[PBEsol on HSE06 geometries] beta-Ga2O3 (C2/m), Mg on Ga's site next to Zn on Ga's site, charge -1, spin 1/2, on the Ga site with 4 O at a mean 1.84 Å and the Ga site with 6 O at a mean 2.00 Å, about C1 symmetry, nucleus: Zn with 4 O at 1.89 to 1.99 Å, part of the defect, 1.99 Å from the atom with the most spin (remark: the isotropic part lacks core polarization): isotropic part of the zinc-67 hyperfine coupling = -12.9 MHz, ⁶⁷Zn anisotropic hyperfine constant b (A∥ = a + 2b) = -2.93 MHz
[PBEsol on HSE06 geometries] wurtzite ZnO (P63mc), Pd on Zn's site, charge -1, spin 1/2, about Cs symmetry, nucleus: Zn with 4 O at 1.97 to 1.98 Å, 5.05 Å from the atom with the most spin (remark: the isotropic part lacks core polarization): isotropic part of the zinc-67 hyperfine coupling = 6.21 MHz, ⁶⁷Zn anisotropic hyperfine constant b (A∥ = a + 2b) = 0.41 MHz